- ordered W$_{1.5}$Mo$_{1.5}$AlC$_{2}$ (space group P-3m1, #164): r²SCAN+SOC formation energy 0.04 eV/atom
- HgBiP (space group R3m, #160): r2SCAN meta-GGA (remark: doubtful: it relaxed to a cell whose proportions differ from the given one's by over 8%) shear modulus (Hill average) 7.63 GPa, Young's modulus (Hill average) 20.12 GPa, elastic constant C11 53.59 GPa, elastic constant C12 22.16 GPa, elastic constant C13 14.14 GPa, elastic constant C33 12.73 GPa